Computed values

transition-state theory on rev-vdW-DF2//r²SCAN+rVV10 run on Ge(110), with one H on each top Ge atom, etch step (*Ge)Ge(OH)3 + H2O(g) + NH3(g) → *GeH + Ge(OH)4(g) + NH3(g) (H2O breaking the last Ge-Ge back bond, with NH3 as the proton's relay; once the site has reacted with 2 H2O), 1.36 nm² cell (remark: r2SCAN+rVV10 missed its lab check on barriers) finished: log10(k/s⁻¹) for barrier crossing from the adsorbed state at 25 °C = -2.4, log10(k/s⁻¹) for barrier crossing from the adsorbed state at 250 °C = 3.8, log10(k/s⁻¹) for barrier crossing from the adsorbed state at 600 °C = 7.2
TASK on r²SCAN geometries run on SiGe (F-43m) with V on 3.12% of the Ge sites (7.3×10²⁰ cm⁻³), ordered alloy, periodic array of neutral dopants, at the undoped r2SCAN lattice, no spin-orbit coupling (remark: not checked against measurements) finished: energy shift on doping of the lowest component of the split valence band maximum in the majority-spin channel = -0.174 eV, spectral wt. (lowest VB-edge sublevel, maj. spin) = 84 %, doping-induced shift of the second-lowest level of the split valence band edge (majority spin) = 1.459 eV, spectral weight of the second-lowest-energy component of the split valence band maximum in the majority-spin channel = 11 %
HISS run on V_O defect in the interface region of a-Y2O3 on a-SiO2, 2.7 Å into a-Y2O3 from interface 1, 4 Y neighbors, EF = E_VBM(a-Y2O3), O2 molecule reference (remark: one site in one model; a nearby site is lower; a lower state of another sort isn't counted; not checked against measurements) finished: E_f (q = +1) = 2.53 eV
one-shot HSE06 on r²SCAN+rVV10 orbitals and geometries run on vacuum-separated HfO2 (101) slab containing 6 cation planes and constructed from the tetragonal structure (space group P42/nmc), indexed on a 3.6 × 3.6 × 5.2 Å cell, with 2 H2O taken up on each face, doped with 1 La for Hf and 1 interstitial H per 45 Å² cell, dopants in the outermost cation layer at the face with the lower vacuum level before doping (remark: not checked against measurements; includes the doped film's leaving its phase; sensitive to the arrangement of H; the k-mesh can miss a band edge) finished: ionization potential, face with the higher vacuum level before doping = 7.72 eV, E_vac − E_VBM at the face with the lower vacuum level before doping = 5.12 eV, χ at the face whose vacuum level was higher before doping = 3.54 eV, EA, face with the lower undoped vacuum level = 0.93 eV, calculated Eg (counting any surface states) = 4.2 eV